Calculated properties

Formula  Space group  System  Theory  Remark  Surface energy σ [J/m²]
ordered Fe₂Ga₀.₅Al₂.₅  Pmmm, no. 47  (0 0 1) slab  DFT (r2SCAN)  -  1.01
Ti₃TaNbC₄N  Cm, no. 8  (1 0 3̄) slab  DFT (r2SCAN)  -  1.71
ruthenium monoboride (RuB)  P6̄m2, no. 187  (112̄1) slab  DFT (r2SCAN)  -  2.84
LaCuSb2  I4/mmm  (114) surface  DFT (r2SCAN)  -  0.79
Nd₂HfBO₂N₃  Pnma, no. 62  (0 1 0) slab, alternate slab termination  DFT (r2SCAN)  perhaps lowered by a distortion  0.81
KVTeO6  P-31c  (0001) surface  DFT (r2SCAN)  -  0.33
Na₂Y₂B₂TeO₁₀  P2₁/c, no. 14  (1 0 0) slab  DFT (r2SCAN)  -  0.86
silver zinc tin sulfide (Ag₂ZnSnS₄)  I4̄, no. 82  (1 0 0) slab  r2SCAN+rVV10  -  0.69
InGaO3  Pna21  (010) surface  DFT (r2SCAN)  -  1.34
ZrAl₂Si  I4/mmm, no. 139  (1 1 0) slab  DFT (r2SCAN)  -  1.41
cristobalite-type boron arsenate  I4̄, no. 82  (1 1 2) slab  DFT (r2SCAN)  -  0.78
ZnMoN2  P63mc  (10-15) surface  DFT (r2SCAN)  -  2.19
Heusler ScPt₂Al  -  (3 3 1) slab  DFT (r2SCAN)  -  1.39
Ti₃Ir₂Au₂C₂  P3̄m1, no. 164  (0001) slab  DFT (r2SCAN)  -  0.95
MgPt₃B₂  P6₂22, no. 180  (202̄1) slab  DFT (r2SCAN)  perhaps lowered by a distortion  1.41
NaIrS₂  R3̄m, no. 166  (0001) slab  r2SCAN+rVV10  -  0.77
BeGeSi₂₉N₄₀  Pm, no. 6  (1 0 1̄) slab  DFT (r2SCAN)  may be polar  2.55
SrLaScHfO₆  Pc, no. 7  (1 1 2̄) slab  DFT (r2SCAN)  -  1.35
Fe₂MnSi  P4₂/mmc, no. 131  (1 1 2) slab  DFT (r2SCAN)  -  1.47
Sc₇HfV₇O₂₈(CO₄)  Cm, no. 8  (0 1 0) slab  DFT (r2SCAN)  -  1.36
ordered Cs₂Li₂CuGaSe₂.₅S₁.₅  P1, no. 1  (0 1 1̄) slab  DFT (r2SCAN)  -  0.39
Pb₁₅RhS₃₂  I4, no. 79  (1 1 2) slab  DFT (r2SCAN)  -  0.26
Fe₂Co  I4/mmm, no. 139  (1 0 5) slab  DFT (r2SCAN)  -  2.79
CsBaSr2Ge4  Cmm2  (001) surface  DFT (r2SCAN)  -  0.08
Re₃B₄  Cmcm, no. 63  (1 1 0) slab  DFT (r2SCAN)  -  3.81
YPd₄HgCd  Cmmm, no. 65  (0 1 0) slab  DFT (LDA)  -  1.20
BaRhPdInPb  P4/nmm, no. 129  (0 0 1) slab  DFT (r2SCAN)  -  0.82
K₃NbO₃(O₂)  Pnma, no. 62  (0 1 1) slab  DFT (r2SCAN)  -  0.29
Hf4Ir2Pd2Sn2SbAs  R3m  (10-14) surface  DFT (r2SCAN)  may be polar  1.77
ordered Sr₀.₇₅Ca₀.₂₅O₂  I4/mcm, no. 140  (1 1 0) slab  DFT (r2SCAN)  -  0.66
Ag₆Ga₇O₁₄  R3̄, no. 148  (011̄2) slab  DFT (r2SCAN)  -  1.17
TaNb4S4  I4/m  (130) surface  DFT (r2SCAN)  -  1.03